Calculated properties

Sc5Pd4Pt5ZnSn4 (Imm2), (152) surface by r2SCAN → surface energy 1.18 J/m²
Cu$_{3}$Sn(010) (Cmcm) by r2SCAN → surface energy 0.91 J/m²